Simulation summary

Task: estimate the HSE06-D3(BJ)//r2SCAN+rVV10 result for an inhibitor layer of butanoic acid (bound by nPrCOOH + OH* → C4H7O2* + H2O) on methylated amorphous SiO2 with 2.8 Si-CH3/nm² and 1.4 OH/nm² (model of SiOCH) (surface cell area 1.45 nm²) (remark: r2SCAN+rVV10 missed its lab check on layers' densities and losses; another form might fill its gaps; one patch of a glass that a learned potential made; the slab may have a lower form).
Answer: saturated surface coverage, with filling stopped when sites run out or the energy gain per further molecule is more than 0.6 eV below that of the first 0.7 molecules per nm²

Q: What does r2SCAN meta-GGA give for a Ga atom (bonded to 4 O; 3.01 Å from the defect) at an O vacancy holding two H (charge +2; as one H on metal and a hydroxyl; the missing O was bonded to 1 In, 1 Ga and 2 Zn; nearest metals In at 1.8 Å, Zn at 2.0 Å, Zn at 2.2 Å, Ga at 2.4 Å and Zn at 3.6 Å) in amorphous multicomponent oxide with In, Ga and Zn cations in a mole ratio of 2:1:1 (remark: not checked against measurements; a learned potential made the glass; without the cell's charged background, about 0.2 eV higher per unit of positive charge; with the core hole its sign may differ)?
A: The initial-state contribution to the Ga 1s binding energy shift from the average over Ga atoms in the defect-free film is -0.14 eV and the change in the atom's initial-state Ga 1s binding energy on introducing the defect is -0.01 eV.

Task: estimate the r2SCAN on r2SCAN+rVV10 geometries result for a surface Ru atom (bonded to 6 Al and 4 Ru, and to O of the adsorbate; 0.2 Å above the adsorbate-free surface's top heavy atom; one of 2 alike) beside intact adsorbed O2 on bare RuAl (110) substrate (areal coverage of 1.00 per square nanometer) (remark: at best metastable, as a reacted form is lower).
Answer: ground-state Bader charge of Ru -1.14 e and Bader charge on Ru in the core-hole state, including the charge of the hole -1.09 e

Task: estimate the optB88-vdW//rev-vdW-DF2 result for the surface reaction CHCHC(a) → CHCC(a) + H(a) on the N termination of ε-TaN(10-11) (remark: not checked against measurements).
Answer: reaction energy relative to isolated adsorbed species, without coadsorbate interactions -0.45 eV

Task: estimate the LAK result for B20 RhSi (P213) (remark: not checked against measurements).
Answer: ballistic conductance per unit area across the (001) plane 0.0942 ×10¹⁵ S/m², ballistic conductance per unit area across the (110) plane 0.0968 ×10¹⁵ S/m², ballistic conductance per unit area across the (111) plane 0.0983 ×10¹⁵ S/m² and mean ballistic G/A, averaged over all planes 0.0967 ×10¹⁵ S/m²

Q: What does RPBE give for Cu on W's site next to a vacancy of W in W (Im-3m) (in the lowest form on its migration path) (remark: the same calculation in PBEsol missed its lab check)?
A: The V_rel is -8.1 Å3.

Task: estimate the PBE0-D3(BJ)//ωB97X-D3(BJ) result for gaseous TiHCl (name: chlorohydridotitanium) (remark: not checked against measurements; a ground state's spin is unsure).
Answer: EA_ad 1.01 eV and vertical photodetachment energy of the anion 1.19 eV

Task: estimate the PBEsol ΔSCF on r2SCAN+rVV10 geometries result for a C atom (in C2H5N; bonded to 3 H and N) of the adsorbed product of the step NMe2* → MeN=CH2* + H* (earlier: NMe2 is adsorbed alone) on bare Ru(0001) (coverage 0.99 per nm²) (remark: its lab check passed, but had no case like this; the product may have lower forms).
Answer: C 1s core-level binding energy relative to E_F (calibrated against one experimental peak) 284.91 eV

Q: What does r2SCAN meta-GGA give for Sn incorporated on the Zr sublattice (SnZr) in zirconium mononitride (Fm-3m, cubic) (remark: not checked against measurements)?
A: The Sn impurity formation energy, referenced to bulk Sn and bulk Zr is 6.35 eV.

Task: estimate the HSE06 ΔSCF on r2SCAN geometries result for an O atom (neighbours Ga at 1.90 Å (which has 4 O), Ga at 1.90 Å (5 O), Ga at 2.12 Å (5 O), Zn at 2.14 Å (4 O); 3.09 Å from the defect) at an O vacancy (charge +2; the missing O was bonded to 3 Ga and 1 Zn; nearest metals Ga at 2.1 Å, Ga at 2.3 Å, Ga at 2.8 Å, Zn at 2.9 Å and Ga at 3.1 Å) in a-GaZnO (Ga:Zn = 5:1) (remark: not checked against measurements; a learned potential made the glass; includes a lasting rearrangement of the glass; without the cell's charged background, about 0.2 eV higher per unit of positive charge).
Answer: oxygen 1s core-level binding energy minus its mean value in the film without defects 0.35 eV

Q: What does ωB97M-V//ωB97X-D3(BJ) give for the gas-phase dissociation Al(SiMe3)Cl → Al(SiMe3) + Cl (remark: not checked against measurements)?
A: The 0 K bond dissociation energy is 3.97 eV.

Task: estimate the r2SCAN+rVV10 result for SF6 on unpassivated, bare Co(0001) (adsorbed as the whole molecule, 1.19 per square nanometre) (remark: at best metastable, as a reacted form is lower in r2SCAN+rVV10).
Answer: substrate deformation energy E_def,sub 0.00 eV, deformation energy of the adsorbate 0.00 eV, interaction energy between the deformed adsorbate and the deformed surface -0.28 eV and non-local van der Waals contribution to the adsorption energy -0.23 eV

Q: What does r2SCAN meta-GGA give for N migration by the interstitial mechanism in Pd2Si (P-62m) (remark: not checked against measurements)?
A: The activation barrier for 3D migration neglecting zero-point vibrational energy is 1.74 eV and the activation barrier for 3D migration including zero-point vibrational energy is 1.75 eV.

Q: What does ωB97M-V//ωB97X-D3(BJ) give for the gas-phase dissociation ZrCl2(OEt)⁻ → ZrCl(OEt) + Cl⁻ (remark: not checked against measurements; a ground state's spin is unsure)?
A: The fragmentation energy at 0 K is 2.78 eV.

Task: estimate the r2SCAN-D4//PBE0-D3(BJ) result for the gas-phase reaction Al(CH2CHCH2)(N(CH3)2)2 → Al(CH2CHCH)(N(CH3)2) + HN(CH3)2 (remark: the same calculation in ωB97M-V missed its lab check on main-group barriers; the saddle lies below the separated products).
Answer: activation enthalpy at 298 K (one step) 138.4 kJ/mol

Q: What does r2SCAN meta-GGA give for Mg diffusing by the vacancy mechanism in copper dialuminide (I4/mcm, tetragonal) (on the Al sublattice, in a pair with one Al vacancy) (remark: not checked against measurements)?
A: The vacancy–solute binding energy, positive for attraction is 0.53 eV.

Q: What does RPBE on rescaled r2SCAN geometries give for a suspended (100)-oriented film, 1.85 nm in thickness, of elemental silver (Fm-3m, cubic) (thickness of 9 atomic planes) (remark: this method missed its lab check on elements' work functions)?
A: The workfunction ϕ is 4.02 eV.

Q: What does PBEsol on HSE06 geometries give for a Ga interstitial (Ga_i) in wurtzite gallium(III) nitride (charge +2, spin 1/2, about C3v symmetry, nucleus: N with 4 Ga at 1.95 to 1.97 Å, 2.73 Å from the atom with the most spin, mean of 3 alike)?
A: The a_iso(¹⁴N) is 30.2 MHz, the ¹⁴N dipolar HFCC A_dip (A∥ = A_iso + 2A_dip) is 3.35 MHz, the ¹⁴N NQCC is 0.52 MHz and the site spin magnetisation (Voronoi-cell integration) is 0.074 electrons.

Q: What does DLPNO-CCSD(T)/CBS//B3LYP-D4 plus ωB97M-V/SMD solvation with no outer waters give for the formation of [Sb(H3SiO4)(OH)2(H2O)] from [Sb(OH)3] and H4SiO4 in aqueous solution (ligand, in any protonation state: silicate) (remark: not checked against measurements, and ωB97M-V/SMD's mean absolute error on binding constants is 8.1 log units)?
A: The base-10 logarithm of the equilibrium constant at 25 °C is -2.2.

Q: What does DFT-LDA give for polar orthorhombic (Pca21) ZrO2 with Mn on 6.25% of the cation sites and compensating vacancies on 3.12% of the O sites (stress-free, one quasi-random Zr30Mn2O62 cell) (remark: not checked against measurements)?
A: The B_VRH is 208 GPa and the polycrystalline shear modulus in the Hill approximation is 94 GPa.

Task: estimate the r2SCAN+rVV10 result for polar orthorhombic (Pca2_1) Hf0.5Zr0.5O2, La on 6.25% of cation sites, Sc on 6.25% of cation sites, compensating O vacancies on 3.12% of O sites (σ = 0, single SQS configuration, Hf14Zr14La2Sc2O62) (remark: not checked against measurements; the polar phase is strongly distorted).
Answer: lattice parameter a 5.237 Å, b lattice parameter 5.080 Å and c-axis lattice parameter 5.127 Å

Q: What does r2SCAN with HSE06 band edges give for Au incorporated on the Ti sublattice (AuTi) in rutile titania (remark: spin-orbit coupling matters here, and is left out; less sure for a partly filled d or f shell; a charge may not be stable; the host's gap is unsure)?
A: The E(−/2−) - E_VBM is 2.23 eV, the E_CBM - E(−/2−) is 1.15 eV, the E(2−/3−) - E_VBM is 2.44 eV and the E_CBM - E(2−/3−) is 0.94 eV.

Q: What does r2SCAN+rVV10//rev-vdW-DF2 give for the reaction TiCpCl3(g) + 4 Al(CH3)3(g) + 13/2 H2(g) → Al3Ti(s) + AlCl3(g) + CpH(g) + 12 CH4(g) (remark: this method missed its lab check, putting depositions too far uphill)?
A: The reaction energy (electronic) is -8.41 eV, the thermodynamic driving force as ΔG of reaction at 200 °C, each gas at 1 bar is -7.77 eV, the thermodynamic driving force as ΔG of reaction at 300 °C, each gas at 1 bar is -7.85 eV and the thermodynamic driving force as ΔG of reaction at 400 °C, each gas at 1 bar is -7.88 eV.

Task: estimate the r2SCAN meta-GGA result for potassium interstitial in amorphous LaAlO3 (net charge +1, mean of the cells) (remark: a learned potential made the glass).
Answer: Bader charge of K in the initial state of the migration 0.82 e, total spin moment at the initial state (IS) of the hop 0 μ_B, first-neighbor distance of K at the starting point of the migration path 2.59 Å and strain energy of the glass in the initial state of migration 1.19 eV

Task: estimate the one-shot HSE06 on r2SCAN+rVV10 orbitals and geometries result for a free-standing (101) slab of polar orthorhombic (Pca21) ZrO2 with 6 cation layers (polar c axis, 1 O²⁻ moved from the negative face to the positive face per 1×2 surface supercell of 74 Å²) (remark: not checked against measurements; the k-mesh can miss a band edge).
Answer: electron affinity from the bulk CBM at the positive polar surface 2.00 eV and χ (bulk CBM, P⁻ surface) 1.71 eV

Q: What does r2SCAN+rVV10 give for the band of the antisymmetric stretch of H bonded to two Si (one mode per cell) at the reacting site after the step H* + H* → H2(g) (with both atoms from the first of two neighbouring top atoms that aren't dimerised (SiH-H and SiH-H); each site atom also has an outer H) on hydrogen-terminated Si(001) 2×1 surface (2.4 nm² surface cell) (remark: the product may have lower forms)?
A: The harmonic vibrational frequency is 1585 1/cm and the harmonic frequency ω of the deuterated analog (D for H) is 1127 1/cm.

Q: What does RPBE + dilute-defect thermodynamics give for a vanadium interstitial in vanadium trialuminide (I4/mmm, tetragonal) (V split interstitial (V-V dumbbell on V site), lowest of those found, tI8 D0_22) (remark: not checked against measurements)?
A: The apparent defect formation energy at 300 °C, stoichiometric composition is 4.76 eV, the E_f^eff (300 °C, 0.2 at.% excess Al) is 5.93 eV and the E_f^eff (300 °C, 0.2 at.% excess V) is 3.88 eV.

Q: What does r2SCAN meta-GGA give for near-interface V_O, a-Al2O3 on bixbyite In2O3(001) (5.1 Å into the amorphous Al2O3 from interface 2, total charge 0, reaction: the O vacancy + H2 → 2 H on its cations) (remark: one path at one site in one model; not checked against measurements)?
A: The E_FS − E(site⁰) − E(H2, gas) is -1.09 eV.

Task: estimate the r2SCAN+rVV10//rev-vdW-DF2 result for the reaction TiF2* → TiF* + F* on Si/Ti-terminated C54-TiSi2(131) (axes a < b < c) (remark: this method puts whole depositions too far uphill).
Answer: reaction energy relative to isolated adsorbed species, without coadsorbate interactions 0.97 eV

Task: estimate the HSE06//r2SCAN+rVV10 result for a rearranged form of bare β-Si3N4(0001), after replacing 2.7 N per nm² by 3 F each (1.50 nm² cell) (remark: a rebuilt layer, which a real surface needn't reach; this coverage is unstable against its neighbours, or a lower structure was missed).
Answer: modification-induced vacuum level shift, measured against the potential deep inside the slab 0.93 eV

Q: What does r2SCAN+rVV10 give for a free-standing (100) film of 6 cation layers cut from polar orthorhombic (Pca21) HfO2 (polar axis c, at -1.5% biaxial strain, bare) (remark: the same calculation in HSE06 missed its lab check; the k-mesh can miss a band edge)?
A: The depth of the bulk valence band maximum below the average of the two surface vacuum levels is 8.14 eV.

Q: What does rev-vdW-DF2 give for diffusion of the Cu self-interstitial along the coincidence interface of Al-terminated θ-CuAl2(001) with two sheets of graphene (surface cell ratio 3:20, relative rotation 15°, residual graphene strain 3.5% / -0.4%) (remark: the same calculation in r2SCAN missed its lab check; an idealized interface)?
A: The migration energy along [010] is 0.40 eV, the migration energy along [-100] is 0.40 eV, the lowest-direction migration energy relative to bulk is -0.19 eV and the migration barrier in the easiest direction minus the bulk's, plus the segregation energy is -0.65 eV.